DFT results

Q: What does r2SCAN meta-GGA give for aluminum impurity atoms dissolved in cubic hafnium nitride HfN in Fm-3m, no. 225 (rich limits from the elemental reference phases or the onset of spontaneous vacancy formation, neglecting secondary compound phases) (remark: this method missed its lab check)?
A: The equilibrium activation energy Q for diffusion via Hf vacancies in the Hf-rich limit, measured from its lowest-energy site is 4.94 eV, the equilibrium activation energy for diffusion by the N vacancy mechanism, relative to its most stable site (Hf-rich limit) is 5.95 eV, the equilibrium activation energy for diffusion by the Hf vacancy mechanism, relative to its most stable site (N-rich limit) is 4.05 eV and the equilibrium activation energy Q for diffusion via N vacancies in the N-rich limit, measured from its lowest-energy site is 8.61 eV.